Calculated properties

DFT (PBEsol) predicts that silicon-site germanium in L21 MnCo2Si (1 in 8) has a substitution energy E_sub of 0.8 eV.
MS-B86bl predicts that magnesium-site copper in BaMgF4 in Cmcm, #63 (1 in 4) (remark: doubtful: it includes the strain energy of another functional's geometry) has a substitution energy E_sub of 5.9 eV.
hybrid DFT (HSE06) gives carbon-site germanium in alpha-Ti3AlC2 (1 in 16) a substitution energy E_sub of 4.4 eV.
SevenNet-l3i5 (machine-learned potential) gives zinc-site gold in Nb4ZnC2P in P-6m2, #187 (1 in 4) a substitution energy E_sub of 0.0 eV.
hybrid DFT (HSE06) predicts that aluminum-site rhenium (site 1 of 2) in D022 TaAl3 (1 in 27) has a substitution energy E_sub of 1.9 eV.
hybrid DFT (HSE06) gives potassium-site calcium in KCuBi2S4 in P21, #4 (1 in 4) (remark: doubtful) a substitution energy E_sub of -0.6 eV.
PET-OMat-S+D3(BJ) (machine-learned potential) predicts that B substituting for Ge in Zn2GeO4 in I41/amd (1 in 4) has a substitution energy E_sub of 1.5 eV.
DFT (r2SCAN) predicts that indium-site cadmium (next to 3 As and 1 Sb) in ordered In0.25Al0.75As0.125Sb0.875 in P3m1, #156 (1 in 6) has a substitution energy E_sub of 0.7 eV.
DFT (PBEsol) predicts that palladium-site gold in SrPdGe3 in I4mm, #107 (1 in 5) has a substitution energy E_sub of 0.7 eV.
DFT (LDA) predicts that lead-site indium (site 1 of 8) in ordered PbS0.375Se0.375Te0.25 in Pm, #6 (1 in 16) has a substitution energy E_sub of 0.4 eV.
DFT (LDA) gives selenium-site arsenic (site 4 of 4) in Mo3ReSe8 in Imm2, #44 (1 in 16) (remark: doubtful: it includes the strain energy of another functional's geometry) a substitution energy E_sub of 0.1 eV.
DFT (r2SCAN) gives Li substituting for Pt in Ba3PtO4 in I4/mmm (1 in 4) a substitution energy E_sub of 0.2 eV.
DFT (PBEsol) predicts that silicon-site gallium in Cu2ZnSiS2Se2 in Fmm2, #42 (1 in 4) has a substitution energy E_sub of -0.1 eV.
DFT (PBEsol) gives Pb substituting for Si in Hf2Si in I4/mcm (1 in 8) a substitution energy E_sub of 2.8 eV.
WC predicts that Na substituting for Nb in NbW2 in Fd-3m (1 in 8) (remark: doubtful: it includes the strain energy of another functional's geometry) has a substitution energy E_sub of 2.7 eV.
r2SCAN+D3(BJ) predicts that vanadium-site iridium in Zn3V2O8 in Cmce, #64 (1 in 4) has a substitution energy E_sub of 8.8 eV.
r2SCAN+D3(BJ)-ATM gives sulfur-site phosphorus (site 1 of 7) in ordered MoVS3.5Se0.5 in P1, #1 (1 in 14) a substitution energy E_sub of 1.8 eV.
hybrid DFT (HSE06) predicts that gallium-site zinc (site 1 of 2) in Ga2AlAs3 in C2221, #20 (1 in 8) (remark: doubtful: it includes the strain energy of another functional's geometry) has a substitution energy E_sub of 1.1 eV.
DFT (r2SCAN) predicts that sulfur-site phosphorus (site 1 of 3) in HfSnS3Se in Imm2, #44 (1 in 12) has a substitution energy E_sub of 2.7 eV.
r2SCAN+rVV10 predicts that Sn substituting for In (9-fold site) in La5In3O in Fmmm (1 in 12) has a substitution energy E_sub of -0.8 eV.
DFT (r2SCAN) predicts that bismuth-site arsenic (site 1 of 3) in ordered Hf0.25Zr0.75Bi in Pmmn, #59 (1 in 16) has a substitution energy E_sub of -1.4 eV.
r2SCAN+rVV10 gives titanium-site antimony in TiSnS2Se2 in Imm2, #44 (1 in 6) a substitution energy E_sub of 3.3 eV.
hybrid DFT (HSE06) predicts that Ti substituting for Sc (13-fold site) in Sc3Ge2 in R-3 (1 in 18) has a substitution energy E_sub of 0.7 eV.
PBEsol+D3 gives tellurium-site iodine in ordered Mg0.5Cd0.25Hg0.25Te in I-4, #82 (1 in 16) (remark: doubtful: it includes the strain energy of another functional's geometry) a substitution energy E_sub of 0.3 eV.